Q: What does DFT (PBEsol) give for ordered Ge0.25Si0.75O2 (space group Immm) (under 6 GPa pressure)?
A: The lowest Γ-point phonon frequency excluding acoustic modes (imaginary reported as negative) is 190.3 cm⁻¹.

Q: What does rigid-ion Morse (force field) give for tetragonal BaTiO3 (space group P4mm) (+1% [001] uniaxial strain, lateral dimensions fixed) (remark: doubtful)?
A: The lowest Γ-point phonon frequency excluding acoustic modes (imaginary reported as negative) is 188.5 cm⁻¹.

Q: What does DFT (PBEsol) give for a two-dimensional structure of Sb2S3?
A: The lowest Γ-point phonon frequency excluding acoustic modes (imaginary reported as negative) is 55.79 cm⁻¹.

Q: What does PET-OMat-S+D3(BJ) (machine-learned potential) give for YCuSe2 (space group P2_1/c)?
A: The lowest Γ-point phonon frequency excluding acoustic modes (imaginary reported as negative) is 62.27 cm⁻¹.

Task: estimate the DFT (PBEsol) result for Ag5NiSn2 (space group Pmm2).
Answer: lowest Γ-point phonon frequency excluding acoustic modes (imaginary reported as negative) 45.77 cm⁻¹

Task: estimate the DFT (PBE) result for PbCdF4 (space group P4/mmm).
Answer: lowest Γ-point phonon frequency excluding acoustic modes (imaginary reported as negative) 75.22 cm⁻¹, average ε∞ 3.158, n_avg (long-wavelength limit, mean over directions) 1.777 and Δn (ne − no) 0.014

Task: estimate the MACE-MPA-0 (machine-learned potential) result for Cd3CuO4 (space group C2/m).
Answer: lowest Γ-point phonon frequency excluding acoustic modes (imaginary reported as negative) -125.0 cm⁻¹

Q: What does SevenNet-l3i5 (machine-learned potential) give for TiSiC2 (space group P6_3mc) (ε_[1-100] = -3%, uniaxial)?
A: The lowest Γ-point phonon frequency excluding acoustic modes (imaginary reported as negative) is 80.60 cm⁻¹.

Q: What does MACE-MPA-0+D3(BJ) (machine-learned potential) give for Hf2ZrSSe5 (space group P3m1) ((0001) plane strained biaxially by +0.8%)?
A: The lowest Γ-point phonon frequency excluding acoustic modes (imaginary reported as negative) is 17.29 cm⁻¹.

Task: estimate the DFT-LDA result for MgZn2S3 (space group P3m1) (+1% biaxial strain in the (0001) plane).
Answer: lowest Γ-point phonon frequency excluding acoustic modes (imaginary reported as negative) 61.99 cm⁻¹

Task: estimate the EAM (force field) result for L10 PtPd (space group P4/mmm).
Answer: lowest Γ-point phonon frequency excluding acoustic modes (imaginary reported as negative) 122.4 cm⁻¹

Task: estimate the DFT (PBEsol) result for Ca3AsSb (space group Pm-3m) (ε_[110] = -2.4%, uniaxial).
Answer: lowest Γ-point phonon frequency excluding acoustic modes (imaginary reported as negative) -64.06 cm⁻¹

Q: What does MACE-MPA-0 (machine-learned potential) give for Ca2TiSnO6 (space group R3m)?
A: The lowest Γ-point phonon frequency excluding acoustic modes (imaginary reported as negative) is -212.4 cm⁻¹.

Task: estimate the PET-OMAD-S (machine-learned potential) result for Al3AsSb2 (space group P3m1) ((10-10) plane strained biaxially by -2%).
Answer: lowest Γ-point phonon frequency excluding acoustic modes (imaginary reported as negative) 41.22 cm⁻¹

Task: estimate the MACE-MPA-0 (machine-learned potential) result for Ba4GaTaO8 (space group C2/m).
Answer: lowest Γ-point phonon frequency excluding acoustic modes (imaginary reported as negative) 70.23 cm⁻¹

Q: What does SevenNet-0+D3(BJ) (machine-learned potential) give for Hf3S4Se2 (space group P-3m1)?
A: The lowest Γ-point phonon frequency excluding acoustic modes (imaginary reported as negative) is 22.03 cm⁻¹.

Task: estimate the SevenNet-0 (machine-learned potential) result for Zn3BN3 (space group P4/mmm).
Answer: lowest Γ-point phonon frequency excluding acoustic modes (imaginary reported as negative) 69.87 cm⁻¹

Task: estimate the SevenNet-l3i5 (machine-learned potential) result for PtRuNi2Si4 (space group Pm).
Answer: lowest Γ-point phonon frequency excluding acoustic modes (imaginary reported as negative) 88.13 cm⁻¹

Q: What does PET-OMat-S (machine-learned potential) give for HfNbO4 (space group P-4m2)?
A: The lowest Γ-point phonon frequency excluding acoustic modes (imaginary reported as negative) is 107.9 cm⁻¹.

Q: What does DFT (PBE) give for SiO2 (space group P6_322) (under 4 GPa pressure) (remark: doubtful)?
A: The lowest Γ-point phonon frequency excluding acoustic modes (imaginary reported as negative) is -54.38 cm⁻¹.

Task: estimate the MACE-MPA-0 (machine-learned potential) result for Li2TaNbO6 (space group Pmm2).
Answer: lowest Γ-point phonon frequency excluding acoustic modes (imaginary reported as negative) 73.58 cm⁻¹

Q: What does DFT (PBE) give for a two-dimensional structure of GeSb2S4?
A: The lowest Γ-point phonon frequency excluding acoustic modes (imaginary reported as negative) is 31.90 cm⁻¹.

Q: What does DFT (PBEsol) give for ordered AlSb0.25As0.75 (space group P3m1)?
A: The lowest Γ-point phonon frequency excluding acoustic modes (imaginary reported as negative) is 44.64 cm⁻¹.

Task: estimate the SevenNet-0 (machine-learned potential) result for TaNb5N6 (space group Imm2).
Answer: lowest Γ-point phonon frequency excluding acoustic modes (imaginary reported as negative) 112.2 cm⁻¹